Calculated properties

formula	space group	case	functional	remark	result
4H-SiC	-	Mo hopping between interstitial positions, path: the lowest for long-range travel within one plane, charge +1	PBEsol	a rival form or path lies close; the supercell may bias an open shell's anisotropy; not checked against measurements	lowest principal value of the elastic dipole difference, saddle point minus orientation-averaged ground state (positive = expansive) -4.7 eV; middle eigenvalue of ΔP = P_saddle − ⟨P_ground state⟩, with ⟨ ⟩ the average over orientations (positive for lattice expansion) 6.2 eV; ΔP_max, largest principal elastic dipole of the transition state after subtracting the orientation-averaged ground-state dipole (positive for dilatation of the crystal) 17.2 eV
a 6-atom Rh cluster on bare β-Si3N4(0001)	-	lowest form found, unreacted with the surface	HSE06+D3(BJ)//r2SCAN+rVV10	the same calculation in r2SCAN+rVV10 missed its lab check; a larger cell may hold a lower, longer shape; rests on an intact structure that is metastable against reacting with the surface; the surface is metastable, as it has a lower form	energy gain per atom on clustering of isolated adatoms (positive if clustering is favourable) 0.08 eV; per-atom atomization energy of the supported cluster, to free atoms and the bare surface 4.70 eV; fragmentation energy into adsorbed clusters of 4 and 2 atoms -0.09 eV
diffusion of the Al vacancy along the coincidence interface of IrAl(110) with Ta-terminated WC-type TaN(0001)	-	matched at 9:16 surface cells, rotated by 5.9°, TaN strained by -0.4% and -4.2%	r2SCAN	this method missed its lab check; an idealized interface	migration barrier along [001] 2.01 eV; migration barrier along [1-10] 2.01 eV; minimum migration barrier over directions, relative to the bulk value -0.50 eV; migration barrier in the easiest direction minus the bulk's, plus the segregation energy 0.47 eV
O⁺ + N + 2e⁻ channel in the electron ionization of gas-phase NO	-	-	r2SCAN-D4//ωB97X-D3(BJ)	not checked against measurements	thermodynamic threshold energy at 0 K 20.15 eV
amorphous oxide with a metal composition of In:Ga:Zn = 3:1:1	-	O atom (bonded to 3 In and 1 Ga; 3.45 Å from the defect) at an O vacancy (charge 0; the missing O was bonded to 2 In and 2 Zn; nearest metals In at 1.8 Å, Zn at 2.0 Å, Zn at 2.1 Å, In at 2.4 Å and Zn at 3.2 Å)	LAK on r2SCAN geometries	such values missed their lab check; a learned potential made the glass	C_Q (e²qQ/h) of ¹⁷O -1.55 MHz
cyclo[CH2CH2CH2CH2CH2CH2CH2CH2](ads) on Ru(0001)	-	-	optB88-vdW//rev-vdW-DF2	the same calculation in rev-vdW-DF2 missed its lab check	adsorption energy E_ads (negative = bound) -0.95 eV; E_f (vs. CH4(g), H2(g)) 4.51 eV
the reaction CF3C(O)2CHC(O)CF(O)O* → CF3C(O)2CHCO* + OCFO* on Cu(111)	-	-	r2SCAN+rVV10//rev-vdW-DF2	the same calculation in rev-vdW-DF2 missed its lab check	intrinsic activation energy of the surface step, from the adsorbed reactant 0.75 eV
zinc-blende SiGe	F-43m	interstitial Si, an ordered alloy, charge -1, spin 1/2, about C1 symmetry, nucleus: Ge with 2 Ge at 2.39 to 2.59 Å and 2 Si at 2.53 to 2.55 Å, part of the defect and with the most spin	PBEsol on HSE06 geometries	the state is in doubt; probably depends on the cell's size; the isotropic part lacks core polarization	isotropic hyperfine coupling A_iso of the ⁷³Ge nucleus -0.40 MHz; anisotropic ⁷³Ge hyperfine coupling constant b (A∥ = a + 2b) -5.74 MHz
hydroxylated m-ZrO2(-111) with 4.5 bridging OH/nm²	-	reaction C2H3O2* + H2 → AcOH + H* at a full inhibitor layer of acetic acid (bound by AcOH + OH* → C2H3O2* + H2O; 4.5 per nm²), cell footprint 1.33 nm²	r2SCAN+rVV10	this method missed its lab check on layers' densities and losses	reaction energy with the products still adsorbed, referenced to the separated reactants 0.94 eV; overall reaction energy, separated reactants to separated products 2.31 eV; E_des of the gaseous product 1.37 eV
bare Cu(111) versus methylated amorphous SiO2 (a model of SiOCH), with 2.8 Si-CH3 and 1.4 OH per nm²	-	initial uptake of HfCl4 after the inhibitor acetic acid (100 Pa; a full layer wherever it stays), precursor at 10 Pa	transition-state theory on optB88-vdW//r2SCAN+rVV10 (no better than guessing on published processes)	r2SCAN+rVV10 missed its lab check on sticking probabilities; first steps on ideal surfaces, not a film's selectivity; one patch of a glass that a learned potential made; the slab may have a lower form; this approach missed its lab check on selectivity; uptake on Cu(111) is rough	log10 of the relative uptake rate on Cu(111) versus SiOCH at 250 °C 4.9
SiCl4/Si(100)-(2×1) with OH and H on opposite ends of each dimer and every OH on the same side of the row	-	non-dissociative adsorption, θ = 0.85 nm⁻²	CCSD(T)-corrected RPA+rSE//r2SCAN+rVV10	not checked against measurements	adsorption energy (negative if bound) -0.35 eV
adsorbed TMA on the clean Cu2O (111) facet	-	coverage 0.81 per nm², reacted: split into AlCH3 (on O), CH3 (on O) and CuCH3O (with CuO from the surface, unbound), 2 Al-C bonds opened	r2SCAN+rVV10	not checked against measurements; counts from the monomer, though the vapour can be largely dimers; other products may be lower	reactive adsorption energy from the gas (negative if exothermic) -4.03 eV
amorphous oxide with a metal composition of In:Ga:Zn = 2:1:1	-	O atom (bonded to 3 In and 1 Zn; to 2 In and 1 Zn without the defect; 3.32 Å from the defect) at an O vacancy (charge +2; the missing O was bonded to 3 In and 1 Zn; nearest metals In at 2.1 Å, In at 2.4 Å, Zn at 2.5 Å, In at 2.8 Å and Zn at 3.1 Å)	r2SCAN	such values missed their lab check; a learned potential made the glass; includes a lasting rearrangement of the glass	C_Q (e²qQ/h) of ¹⁷O 3.86 MHz; EFG asymmetry parameter η 0.79
capture of a free electron by vapor-phase SiF3(OH) with dissociation to SiF3⁻ + OH	-	-	PBE0-D3(BJ)//ωB97X-D3(BJ)	not checked against measurements	thermodynamic threshold energy at 0 K 3.41 eV
clean (111) facet of Pt	-	reaction Hf(NMe2)4 → C8H23HfN4* + H* (by C-H scission; Hf(NMe2)4 = tetrakis(dimethylamido)hafnium) at a full inhibitor layer of (dimethylamino)trimethylsilane (bound by SiMe3(NMe2) → SiC5H14N* + ½ H2; 1.8 per nm²), less one molecule per cell,, cell footprint 1.67 nm²	r2SCAN+rVV10	-	reacting C-H distance at the transition state 1.61 Å; reacting H-Pt distance at the transition state 1.61 Å; reacting C-Pt distance at the transition state 3.19 Å
gaseous SiH(CF3)	-	name: hydrido(trifluoromethyl)silicon	CCSD(T)//ωB97X-D3(BJ)	not checked against measurements	vertical ionisation energy (VIE) 10.18 eV; AIE 9.64 eV; VEA 1.62 eV; first VDE of the corresponding monoanion 1.84 eV
amorphous gallium zinc oxide with an atomic Ga:Zn ratio of 1:5	-	O atom (neighbours Ga at 1.91 Å (which has 4 O), Zn at 2.02 Å (3 O), Zn at 2.04 Å (4 O), Zn at 2.10 Å (4 O); 3.43 Å from the defect) at an O vacancy (charge +1; the missing O was bonded to 1 Ga and 2 Zn; nearest metals Zn at 1.7 Å, Zn at 1.8 Å, Ga at 2.5 Å, Zn at 2.7 Å and Zn at 2.8 Å)	HSE06 on r2SCAN geometries	a learned potential made the glass; this form is never the stable one in HSE06	s-projected atomic spin population (PAW sphere) 0.005 electrons; α minus β p-electron population in the atom's PAW sphere 0.038 electrons
tetragonal (P42/nmc) Hf0.5Zr0.5O2 with Sc on 12.5% of the cation sites and Nb on 12.5% of the cation sites	-	stress-free, one quasi-random Hf12Zr12Sc4Nb4O64 cell	HSE06 on r2SCAN+rVV10 geometries	not checked against measurements	computed bandgap (counting any defect levels) 4.88 eV
bare W(110) facet	-	reaction Cl* + H* → HCl (ligand's removal by adsorbed hydrogen; following HCl → Cl* + H*), cell cross-section 1.13 nm² parallel to the surface	transition-state theory on rev-vdW-DF2//r2SCAN+rVV10	not checked against measurements; the products lie above the transition state	log k (base 10, s⁻¹), 100 °C -17.2; log k (base 10, s⁻¹), 200 °C -10.4; log k (base 10, s⁻¹), 300 °C -6.0; log k (base 10, s⁻¹), 400 °C -2.8
complex of added H and an N dangling bond (two Si nearest neighbors) in the vicinity of the Si2N2O/Si(001) interface	-	depth in a-Si2N2O = 0.4 Å, relative to interface 1	HSE06	one site in one model; this method missed its lab check	isotropic part of the 29Si hyperfine tensor at the atom with the largest spin, charge state +1 -56.2 MHz
gaseous ZnEt(NCO)⁺	-	doublet, cation of: ethyl(isocyanato)zinc	ωB97X-D3(BJ)	-	net Hirshfeld charge on the Zn atom 0.80 e; q_Hirshfeld(Et) 0.43 e; Hirshfeld charge on the isocyanato ligand -0.23 e; spin population (Hirshfeld) of the zinc atom 0.20; Hirshfeld spin population on the ethyl ligand 0.74; Hirshfeld spin population on the isocyanato ligand 0.06
monoclinic ZnGaInO4	P2/m	F dopant on an O site (F_O), Ga and Zn ordered in rows, charge +1, Cs symmetry, atom: the defect's F, with 1 Zn and 3 In as neighbours	RPBE at r2SCAN's lattice	-	Einstein wavenumber ν̃_E in the stiffest direction with the remaining atoms held fixed 355 cm⁻¹
two-atom system of uncharged Rb and Sn in free space	-	for the lowest-energy unrestricted determinant found	scalar-relativistic r2SCAN	-	expectation value of S² at a separation of 2.2 Å 0.76; expectation value of S² at a separation of 2.4 Å 3.75; expectation value of S² at a separation of 2.6 Å 3.75; expectation value of S² at a separation of 2.8 Å 3.75
monolayer WS2 on a polar monolayer of CuInP2S6	-	2×2 on 1×1 cells, the polar layer strained to fit, the polar layer's dipole towards WS2, which lies on its side with the Cu	rev-vdW-DF2	not checked against measurements	valence band offset (VBO) of WS2 measured upward from the polar layer's valence band edge 0.246 eV; WS2 VBM with respect to the vacuum level below the polar layer -6.348 eV; CB offset of WS2 measured from the polar layer's CB edge 0.788 eV; E_CBM(WS2) − E_vac(below the polar layer) -4.460 eV